Computed values

## a free-standing (011) film of 8 cation layers cut from polar orthorhombic (Pca21) Hf0.5Zr0.5O2, polar axis c, Hf and Zr in alternate planes, with 1 × (Cl⁻ added on the positive face and H⁺ added on the negative face) per 37 Å² cell
one-shot HSE06 on r2SCAN+rVV10 orbitals and geometries results
remark: this method missed its lab check; sensitive to the arrangement of H; the k-mesh can miss a band edge
ionisation energy (from the bulk band edge, polarization's positive face): 9.55 eV
ionisation energy (from the bulk band edge, polarization's negative face): 6.90 eV

## unsupported 8-cation-layer (101) slab cleaved from ferroelectric o-ZrO2 (Pca21), peroxide-type oxygen adsorption on both sides, 3 O per side per 37 Å² cell, polar c-axis
r2SCAN+rVV10 results
remark: the same calculation in HSE06 missed its lab check; the k-mesh can miss a band edge
ionisation energy (from the bulk band edge, polarization's positive face): 7.08 eV
ionisation energy (from the bulk band edge, polarization's negative face): 9.03 eV